Computed values

Formula & Space group & Case & Theory & Remark & Result \\
\hline
h-BN & P63/mmc & aluminum-on-boron substitution complexed with a silicon-on-boron substitution, at the measured lattice, charge +1, atom: N with 1 B at 1.41 Å, 1 Si at 1.63 Å and 1 Al at 1.77 Å, 1.6 Å from the defect & r2SCAN & - & ground-state q_Bader(N) -2.28 e; change in N Bader charge relative to the perfect crystal -0.06 e \\
wurtzite GaN & P63mc & zinc-on-gallium substitution complexed with fluorine at an interstitial site, charge state 0 & r2SCAN & - & atoms-in-molecules (AIM) charge of one nitrogen atom 2.0 Å from the defect's center -1.57 e; Bader charge of one N atom 2.3 Å from the defect center (lower value of the 2 types at that distance) -1.60 e; q_Bader(N) for one atom 2.3 Å from the defect center (higher of 2 distinct values at this distance) -0.83 e; atoms-in-molecules (AIM) charge of one nitrogen atom 2.4 Å from the defect's center -1.60 e; atoms-in-molecules (AIM) charge of one gallium atom 2.9 Å from the defect's center 1.63 e; atoms-in-molecules (AIM) charge of one nitrogen atom 3.0 Å from the defect's center -1.59 e \\
bare β-Si3N4(0001) & - & surface N atom (bonded to 2 Si, and to Al of the adsorbate; 0.4 Å below the adsorbate-free surface's top heavy atom; one of 3 alike) beside reacted AlMe2(OiPr) (split into Al (on N), 2 × CH3 (on Si) and C3H7O (on Si)), coverage 0.67 per nm² & r2SCAN on r2SCAN+rVV10 geometries & the surface is metastable, as it has a lower form; other products may be lower & ground-state partial charge on N from Bader analysis -2.29 e; Bader charge of N with the core hole (hole charge included) -1.71 e; range of initial-state N 1s core-level shifts among like atoms (max − min) 0.19 eV \\
F–Si(100)(2×1) with one Si–F bond per dimer atom & - & N atom (bonded to 2 C and Hf, and to Si of the surface) of intact adsorbed HfCp(NMe2)3, θ = 0.85 nm⁻² & r2SCAN on r2SCAN+rVV10 geometries & partly dissociated, with a bond stretched by over 18%; at best metastable, as a reacted form is lower & ground-state partial charge on N from Bader analysis -1.46 e; Bader charge of N with the core hole (hole charge included) -1.30 e; Bader electrons gained by the adsorbate upon core-hole creation (overestimates the charge transfer) 0.22 \\
hydroxylated monoclinic ZrO2(-111), with 4.5 bridging OH per nm² & - & N atom (bonded to 2 C and Hf, and to Zr of the surface; one of 2 alike) of intact adsorbed HfCp(NMe2)3, coverage 0.75 per nm² & r2SCAN on r2SCAN+rVV10 geometries & partly dissociated, with a bond stretched by over 18%; at best metastable, as a reacted form is lower; a bond of the surface opens & ground-state partial charge on N from Bader analysis -1.27 e; Bader charge of N with the core hole (hole charge included) -1.20 e; Bader electrons gained by the adsorbate upon core-hole creation (overestimates the charge transfer) 0.19 \\
HfO2(001) (monoclinic, aminated, 3.8 bridging NH2 + 3.8 bridging OH per nm²) & - & surface N atom (bonded to 2 H, O and Hf; donating an H bond to O; 0.1 Å above the adsorbate-free surface's top heavy atom) beside reacted XeF2 (split into Xe (with no bond to the surface) and 2 × F (on Hf)), θ = 0.95 nm⁻² & r2SCAN on r2SCAN+rVV10 geometries & the surface is metastable, as it has a lower form; other products may be lower & ground-state partial charge on N from Bader analysis -0.76 e \\
hydroxylated α-Al2O3(0001) surface with 15.3 bridging OH groups per nm² & - & N atom (in a molecule with no bond to the surface; bonded to N and C) of intact adsorbed benzotriazole, θ = 0.73 nm⁻² & r2SCAN on r2SCAN+rVV10 geometries & - & ground-state partial charge on N from Bader analysis -0.61 e; Bader charge of N with the core hole (hole charge included) -0.72 e; Bader electrons gained by the adsorbate upon core-hole creation (overestimates the charge transfer) 0.10 \\
uncovered (111) face of copper & - & N atom (bonded to 2 C and Zr, and to Cu of the surface; one of 2 alike) of intact adsorbed Zr(NEtMe)4, θ = 0.67 nm⁻² & r2SCAN on r2SCAN+rVV10 geometries & - & ground-state partial charge on N from Bader analysis -1.25 e; Bader charge of N with the core hole (hole charge included) -1.21 e; Bader electrons gained by the adsorbate upon core-hole creation (overestimates the charge transfer) 0.50 \\